Simulation summary

We ran r²SCAN+rVV10 on Rb2BiCuBr6 (Fm-3m) and found that its nearest neighbours (Cu–Br) is 2.60 Å, its nearest neighbours (Bi–Br) is 2.84 Å and its nearest neighbours (Rb–Br) is 3.85 Å. When V8Ga (I4/mmm) is calculated with r²SCAN, the field gradient Vzz (Ga) is 3.03 ×10²¹ V/m², the field gradient's asymmetry (Ga) is 0.25, the quadrupole coupling size (Ga) is 12.5 MHz and the highest NQR line (Ga) is 6.33 MHz.